OFR2 gives AlInAuAgS2Se2 [C2] (remark: doubtful: the cell and its end members may not have kept one structure) an E_mix (ref. Au2InAlS2Se2 and Ag2InAlS2Se2, both C2) of 8.889 meV per atom.